Calculated properties

compound, space group, system, functional, remark, calculated band gap [eV]
molybdenum vanadium rhenium sulfide (Mo2VReS8), Imm2, -, DSH, -, 1.1
Zr2Sn intermetallic, P63/mmc, "(10-10) facet, 8.7-Å-thick slab", HSE06 hybrid DFT, -, 0.0
cobalt rhodium zinc boride (CoRhZnB), P21, -, SG4, -, 0.0
lanthanum aluminum germanide (LaAlGe), -, "thin film exposing the (110) face, ~8 Å thick, outermost Al replaced by Zn", DFT (PBEsol), -, 0.0
gold(III) oxide (Au2O3), Fdd2, -, r2SCAN meta-GGA, -, 1.2
Cs4HgP2, R-3m, "(11-20) surface, 12.2 Å film", HSE06 hybrid DFT, -, 0.9
La2ZnCrO6, R-3, "(11-20) surface, 11.1 Å film", DFT (PBEsol), -, 0.0
Co5Al intermetallic, P-62m, -, PBEsol+DMFT, -, 0.0
HCoOCl, P63mc, "(11-20) surface, 8.2 Å film", DFT (PBEsol), doubtful: the gap is so narrow that the bands may be crossed or inverted, 0.1
BaPdP, I41md, "(100) surface, 10.9 Å film", WC, -, 0.0
strontium iridium germanide (SrIr2Ge2), I4/mmm, -, DFT (PBEsol), -, 0.0
gold gallium telluride (Au2GaTe3), Cc, "(010) facet, 6.6-Å-thick slab", HSE06 hybrid DFT, -, 0.0
Pb4Se3, C2/m, -, HSE06 hybrid DFT, -, 0.0
titanium niobium nitride (Ti2Nb3N5), C2/m, "(010) facet, 6.5-Å-thick slab", HSEsol, -, 0.0
YZr4Ru5 intermetallic, P4/mmm, "(110) facet, 6.9-Å-thick slab", HSE06 hybrid DFT, -, 0.0
MnFe2Ni3 intermetallic, Amm2, "(010) facet, 6.9-Å-thick slab", HISS, -, 0.0